First-principles data

We ran r2SCAN on TiVCN (space group R3m, no. 160) and found that its resistivity from phonons at 300 K (in the basal plane) is 36.46 μΩ cm, its resistivity from phonons at 300 K (along c) is 54.99 μΩ cm, its electron-phonon coupling constant λ is 0.778 and its electrons' mean free path at 300 K is 2.435 nm. We ran r2SCAN on Hf2ZrCN2 (space group I4/mmm) and found that its resistivity from phonons at 300 K (in the basal plane) is 11.75 μΩ cm, its resistivity from phonons at 300 K (along c) is 24.67 μΩ cm, its electron-phonon coupling constant λ is 0.488 and its electrons' mean free path at 300 K is 8.483 nm. We ran r2SCAN on Ti3Cu2Al (space group P4/mmm) and found that its resistivity from phonons at 300 K (in the basal plane) is 29.20 μΩ cm, its resistivity from phonons at 300 K (along c) is 47.06 μΩ cm, its electron-phonon coupling constant λ is 0.502 and its electrons' mean free path at 300 K is 3.803 nm. When WHfGe₂Si₂ (space group P4mm, no. 99) (same cell size and shape as NbWGe₂Si₂) is calculated with PBEsol, the resistivity from phonons at 300 K (in the basal plane) is 16.51 μΩ cm, the resistivity from phonons at 300 K (along c) is 24.59 μΩ cm, the electron-phonon coupling constant λ is 0.411 and the electrons' mean free path at 300 K is 10.39 nm. We ran r2SCAN on Sc₃GeTe₂ (space group P-3m1, no. 164) and found that its resistivity from phonons at 300 K (in the basal plane) is 32.53 μΩ cm, its resistivity from phonons at 300 K (along c) is 30.74 μΩ cm, its electron-phonon coupling constant λ is 0.275 and its electrons' mean free path at 300 K is 7.019 nm. We ran r2SCAN on Cu₂LaSrP₂ (space group P-3m1, no. 164) and found that its resistivity from phonons at 300 K (in the basal plane) is 43.68 μΩ cm, its resistivity from phonons at 300 K (along c) is 929.6 μΩ cm, its electron-phonon coupling constant λ is 0.368 and its electrons' mean free path at 300 K is 4.957 nm. We ran PBEsol on platinum (Pt) (space group Fm-3m, no. 225) ([111] axis strained by +3%, remaining dimensions unchanged) and found that its resistivity from phonons at 300 K (in the basal plane) is 8.983 μΩ cm, its resistivity from phonons at 300 K (along c) is 10.40 μΩ cm, its electron-phonon coupling constant λ is 0.613 and its electrons' mean free path at 300 K is 5.164 nm. In experiments on unstrained Pt (Fm-3m), the resistivity is 10.6 μΩ cm (bulk) and the electron–phonon coupling constant is 0.6 (empirical, from tunnelling, Tc and specific heat). In experiments on unstrained Pt (cubic, Fm-3m), the resistivity is 10.5 μΩ cm (293 K). We ran r2SCAN on TiBC (space group P6₃/mmc, no. 194) (same cell size and shape as ScBC) (remark: doubtful) and found that its resistivity from phonons at 300 K (in the basal plane) is 55.13 μΩ cm, its resistivity from phonons at 300 K (along c) is 54.15 μΩ cm, its electron-phonon coupling constant λ is 1.960 and its electrons' mean free path at 300 K is 1.408 nm.